formula  space group  system  theory  remark  defect formation enthalpy ΔHf [eV]
NpAs2 (neptunium diarsenide)  P4/nmm, No. 129  neutral Np self-interstitial (Np_{i}), supercell of 24 atoms, under neptunium-rich conditions  MACE-MPA-0 (machine-learned potential)  -  2.5
In7N2PAs4  Imm2, No. 44  neutral P antisite on the In site (PIn) (site 1 of 7), supercell size: 28 atoms, reference: pure elements  DFT-LDA  doubtful: it includes the strain energy of another functional's geometry  0.3
WPt6Ni  P4/mmm  neutral B interstitial, 32-atom cell, from the pure elements  MACE-MPA-0 (machine-learned potential)  -  -0.2
Y3NbO7  C222_1, No. 20  neutral Y monovacancy (VY) (7-fold site), supercell size: 44 atoms, reference: pure elements  DFT (PBEsol)  -  13.7
BaSrGa2Al2  P4mm, No. 99  neutral H interstitial (H_{i}), supercell size: 24 atoms, reference: pure elements  r2SCAN+SOC  -  -0.5
Heusler LiNi2Ge  Fm-3m  neutral Ni-on-Ge antisite, 32-atom cell, from the pure elements  DFT (PBEsol)  -  1.8
Ti3Ru2Cu  P4/mmm, No. 123  neutral Cu antisite on the Ti site (CuTi) (next to 8 Ru), supercell size: 24 atoms, reference: pure elements  r2SCAN+SOC  doubtful: it includes the strain energy of another functional's geometry  2.0
MgPdGa  P-6m2, No. 187  neutral Mg antisite on the Ga site (MgGa), supercell size: 36 atoms, reference: pure elements  OFR2  doubtful: it includes the strain energy of another functional's geometry  0.3